Simulation summary

compound & space group & case & method & remark & result \\
\hline
ilmenite-type zinc metagermanate & - & +2.25% shear strain between [0001] and [1-100] & GLLB-SC & - & mean electron effective mass 0.28 electron masses \\
AlCa$_{2}$AgTe$_{4}$ & No. 121 & - & vdW-DF-cx & - & hole mass (harmonic mean over directions) 2.143 m_e \\
wurtzite aluminium arsenide & - & -2% uniaxial strain along [0001] & GFN1-xTB (tight binding) & - & energy relative to the unstrained cell 3.222 meV/atom; uniaxial stress, positive in tension -2.368 GPa \\
AlAu$_{2}$BSe$_{4}$ & No. 82 & on the lattice of Ag2AlBSe4 & r2SCAN+D3(BJ) & - & hole mass (harmonic mean over directions) 0.687 m_e \\
Al$_{5}$InAs$_{5}$Sb & No. 8 & - & AM05 & doubtful: it includes the strain energy of another functional's geometry & formation energy -0.32 eV per atom \\
NbPbBaNaO$_{6}$ & No. 216 & - & hybrid DFT (HSE06) & - & mean electron effective mass 0.29 electron masses \\
B20 cobalt monosilicide & - & - & DFT (PBEsol) & - & volume 10.5 Å³ per atom \\
Ca3Al2O6 & I4/mmm & - & DD-r2SCANH & - & theoretical band gap 5.75 eV \\
NiPdCo$_{4}$ & No. 38 & - & DFT (PBEsol) & - & formation energy 0.04 eV per atom \\
Fe$_{3}$MnB$_{4}$ & No. 25 & - & DFT (r2SCAN) & doubtful & formation energy -0.33 eV per atom \\
In$_{5}$AgAu$_{3}$ & No. 119 & - & DFT (r2SCAN) & - & reflectance at 589 nm 69.30 %; refractive index at 589 nm 2.148; extinction coefficient at 589 nm 4.251; extinction coefficient at 193 nm 1.562 \\
Zn2Sb2O7 & C2/m & -1.2% uniaxial strain along [001] & hybrid DFT (HSE06) & - & longest distance from Sb to its first shell of neighbours 2.016 Å; mean transverse strain 0.397 % \\
Y5Ti3N8 & I4/mmm & C2/m order with 58% unlike pairs & DFT (PBEsol) & - & density of states within about 0.4 eV of the Fermi level 0.267 states/eV per atom; shear modulus (Hill average) 146.1 GPa; Young's modulus (Hill average) 353.7 GPa; energy relative to the R-3m order 75.34 meV/atom; Poisson's ratio (Hill average) 0.210; longitudinal speed of sound in a polycrystal 8.226 km/s \\
Al$_{2}$CoCu$_{2}$Nb & No. 51 & +2% uniaxial strain along [010], other dimensions held & PET-MAD-S 1.6 (machine-learned potential) & - & energy relative to the unstrained cell 3.278 meV/atom; uniaxial stress, positive in tension 3.858 GPa \\
FeLaSe$_{3}$ & No. 62 & spins alternating (110) planes & DFT (r2SCAN) & - & density 6.022 g/cm³; mean distance to the nearest neighbour 2.634 Å \\
HoAs$_{2}$O$_{4}$I & No. 123 & - & DFT (PBEsol) & - & net magnetic moment 0.50 μB per atom \\
Ag$_{4}$Pt$_{7}$ & No. 12 & - & EAM (force field) & without LO-TO splitting & highest zone-center phonon frequency 200 cm⁻¹ \\
NiSeS & No. 198 & - & DFT (r2SCAN) & - & formation energy -0.28 eV per atom \\
Bi$_{2}$Ca$_{5}$O$_{2}$ & No. 123 & +3.6% biaxial strain in the (001) plane & RS-DDH & - & theoretical smallest direct gap 1.423 eV; median energy of the optical transitions 4.217 eV \\
AgTiHf & No. 107 & - & DFT (r2SCAN) & - & volume 18.7 Å³ per atom \\
MnGeF6 & P-1 & - & DFT (PBEsol) & - & formation energy -2.41 eV per atom \\
Pt7Ni2 & P-31m & spins ferromagnetic & DFT (LDA) & - & net magnetic moment 0.28 μB per atom \\
CuAgNi$_{6}$ & No. 12 & - & DFT (PBEsol) & - & density 9.649 g/cm³; mean distance to the nearest neighbour 2.449 Å; lattice constant a 7.943 Å; lattice constant b 3.548 Å; lattice constant c 7.140 Å; β of the conventional cell 116.4 ° \\
Ni$_{14}$PtFe & No. 38 & -2.25% biaxial strain in the (100) plane, other dimensions held & HISS & - & net magnetic moment 0.93 μB per atom \\
NiV & No. 166 & - & r2SCAN+rVV10 & - & theoretical band gap 0.00 eV \\
Be$_{3}$Mn$_{4}$S$_{6}$Se & No. 160 & - & DFT (r2SCAN) & - & largest spin moment on one atom 4.443 μB \\
Bi$_{2}$CuFeO$_{6}$ & No. 146 & - & WC & not the ground state & net magnetic moment 0.29 μB per atom \\
Cu$_{3}$SbTe$_{4}$ & No. 12 & - & PET-MAD-S 1.6 (machine-learned potential) & - & volume 24.0 Å³ per atom \\
Pd$_{7}$Ir & No. 225 & - & DFT (r2SCAN) & - & bulk modulus 209 GPa \\
In$_{7}$NP$_{6}$ & No. 160 & - & optB88-vdW & doubtful: it includes the strain energy of another functional's geometry & formation energy -0.13 eV per atom \\
InPt$_{2}$Cr & No. 123 & -1.2% biaxial strain in the (001) plane & DFT (PBEsol) & - & volume 15.7 Å³ per atom \\
C$_{28}$H$_{26}$Pb$_{2}$ & No. 2 & - & r2SCAN+D3(BJ) & - & theoretical smallest direct gap 0.888 eV \\